First-principles data

monoclinic GaInO3 in #8, uniaxially strained by +2% along [010], zero transverse strain / GGA-PBE / electron band mass 0.17 m0